Simulation summary

* orthorhombic Li2Pr2Ge3 in Cmcm: r2SCAN meta-GGA mean atoms-in-molecules (AIM) charge on Li 0.84 e, mean atoms-in-molecules (AIM) charge on Pr 1.41 e, mean atoms-in-molecules (AIM) charge on Ge -1.50 e
* monoclinic Ca3NpPu2N6 in C2/m: r2SCAN meta-GGA mean atoms-in-molecules (AIM) charge on Ca 1.45 e, mean atoms-in-molecules (AIM) charge on Np 2.12 e, mean atoms-in-molecules (AIM) charge on Pu 1.92 e, mean atoms-in-molecules (AIM) charge on N -1.72 e
* monoclinic Au4In2Bi3 in C2/m: r²SCAN+rVV10 mean atoms-in-molecules (AIM) charge on Au -0.63 e, mean atoms-in-molecules (AIM) charge on In 0.65 e, mean atoms-in-molecules (AIM) charge on Bi 0.40 e
* hexagonal Sc6SiBi2 in P-62m: r2SCAN meta-GGA mean atoms-in-molecules (AIM) charge on Sc 1.24 e, mean atoms-in-molecules (AIM) charge on Si -3.09 e, mean atoms-in-molecules (AIM) charge on Bi -2.16 e
* Cs2AgBiCl6 double perovskite in Fm-3m: r²SCAN+rVV10 mean atoms-in-molecules (AIM) charge on Cs 0.89 e, mean atoms-in-molecules (AIM) charge on Ag 0.66 e, mean atoms-in-molecules (AIM) charge on Bi 1.71 e, mean atoms-in-molecules (AIM) charge on Cl -0.69 e
* trigonal ScNi8In3 in P3m1: r2SCAN meta-GGA mean atoms-in-molecules (AIM) charge on Sc 1.56 e, mean atoms-in-molecules (AIM) charge on Ni -0.37 e, mean atoms-in-molecules (AIM) charge on In 0.45 e
* orthorhombic CoNi3Ir2 in Fddd: r2SCAN meta-GGA mean atoms-in-molecules (AIM) charge on Co 0.40 e, mean atoms-in-molecules (AIM) charge on Ni 0.19 e, mean atoms-in-molecules (AIM) charge on Ir -0.49 e
* orthorhombic SrCo3(PO4)3 in Imma: r²SCAN+U mean atoms-in-molecules (AIM) charge on Sr 1.72 e, mean atoms-in-molecules (AIM) charge on Co 1.60 e, mean atoms-in-molecules (AIM) charge on P 3.86 e, mean atoms-in-molecules (AIM) charge on O -1.51 e
* tetragonal Rb2HfI5Br in I4mm: r²SCAN+rVV10 mean atoms-in-molecules (AIM) charge on Rb 0.87 e, mean atoms-in-molecules (AIM) charge on Hf 2.14 e, mean atoms-in-molecules (AIM) charge on I -0.64 e, mean atoms-in-molecules (AIM) charge on Br -0.67 e
* orthorhombic Y3MoO7 in C222_1: r²SCAN+U mean atoms-in-molecules (AIM) charge on Y 2.25 e, mean atoms-in-molecules (AIM) charge on Mo 2.70 e, mean atoms-in-molecules (AIM) charge on O -1.35 e
* RhPdCu6 in P4/mmm: r2SCAN meta-GGA mean atoms-in-molecules (AIM) charge on Rh -0.39 e, mean atoms-in-molecules (AIM) charge on Pd -0.40 e, mean atoms-in-molecules (AIM) charge on Cu 0.13 e
* hexagonal Y3Sc2Sn3 in P6_3/mcm: r2SCAN meta-GGA mean atoms-in-molecules (AIM) charge on Sc 1.39 e, mean atoms-in-molecules (AIM) charge on Sn -2.20 e
* Rb2RhF5 in P4/mmm: r2SCAN meta-GGA mean atoms-in-molecules (AIM) charge on Rb 0.92 e, mean atoms-in-molecules (AIM) charge on Rh 1.66 e, mean atoms-in-molecules (AIM) charge on F -0.70 e
* monoclinic Lu6Si4O17 in P2/c: r2SCAN meta-GGA mean atoms-in-molecules (AIM) charge on Lu 2.25 e, mean atoms-in-molecules (AIM) charge on Si 3.32 e, mean atoms-in-molecules (AIM) charge on O -1.58 e
* monoclinic Sr3Ge4Si2 in C2/m: r2SCAN meta-GGA mean atoms-in-molecules (AIM) charge on Sr 1.38 e, mean atoms-in-molecules (AIM) charge on Ge -0.78 e, mean atoms-in-molecules (AIM) charge on Si -0.50 e
* orthorhombic Gd3Ni2Rh2Si4 in Immm: r2SCAN meta-GGA mean atoms-in-molecules (AIM) charge on Gd 1.61 e, mean atoms-in-molecules (AIM) charge on Ni -0.92 e, mean atoms-in-molecules (AIM) charge on Rh -1.03 e, mean atoms-in-molecules (AIM) charge on Si -0.23 e